DFT results

EuF3 [P63/m] | r²SCAN, with faces that a learned potential relaxed and DFT didn't | formation energy of a 5 nm nanoparticle from MLIP-relaxed slabs (no DFT relaxation) -3.901 eV atom⁻¹
Ca2Ir5B2As [#127] | r²SCAN, with faces that a learned potential relaxed and DFT didn't | formation energy of a 5 nm nanoparticle from MLIP-relaxed slabs (no DFT relaxation) -0.293 eV atom⁻¹
BaGdSb [#139], face: (0 0 1) | r²SCAN+rVV10, with faces that a learned potential relaxed and DFT didn't | formation energy of a 5 nm nanoparticle from MLIP-relaxed slabs (no DFT relaxation) -0.881 eV atom⁻¹
LaTeF [#129] | r²SCAN, with faces that a learned potential relaxed and DFT didn't | formation energy of a 5 nm nanoparticle from MLIP-relaxed slabs (no DFT relaxation) -2.899 eV atom⁻¹
BaCdOSe [#186], face: (1 1 6) | r²SCAN, with faces that a learned potential relaxed and DFT didn't | formation energy of a 5 nm nanoparticle from MLIP-relaxed slabs (no DFT relaxation) -1.738 eV atom⁻¹
MgNbF6 [P4/m] | r²SCAN, with faces that a learned potential relaxed and DFT didn't | formation energy of a 5 nm nanoparticle from MLIP-relaxed slabs (no DFT relaxation) -3.386 eV atom⁻¹
SrZnOSe [#186], face: (1 1 6) | r²SCAN, with faces that a learned potential relaxed and DFT didn't | formation energy of a 5 nm nanoparticle from MLIP-relaxed slabs (no DFT relaxation) -1.873 eV atom⁻¹
LaGa2 [#191] | r²SCAN, with faces that a learned potential relaxed and DFT didn't | formation energy of a 5 nm nanoparticle from MLIP-relaxed slabs (no DFT relaxation) -0.586 eV atom⁻¹